[r²SCAN+rVV10] Br-substituted β-Si₃N₄(101̄0) (1.5 N nm⁻² removed from the bare surface, 3 Br added per N removed), 1.32 nm² supercell (remark: a rebuilt layer, which a real surface needn't reach; from a provisional projection): back-bond strength as mean ICOHP before modification, Si–N bonds that stay intact at surface Si bonding to 1 added Br = -8.90 eV, final-state average ICOHP of the unbroken back bonds to N of surface Si atoms having 1 added Br neighbours = -7.76 eV
[r²SCAN+rVV10] ZrN (100) surface, bare before adsorption, with 2.4 × 10¹⁴ O atoms/cm² adsorbed, 0.84 nm² supercell (remark: a rebuilt layer, which a real surface needn't reach; from a provisional projection): back-bond strength as mean ICOHP before modification, Zr–N bonds that stay intact at surface Zr bonding to 1 added O = -3.69 eV, final-state average ICOHP of the unbroken back bonds to N of surface Zr atoms having 1 added O neighbours = -3.21 eV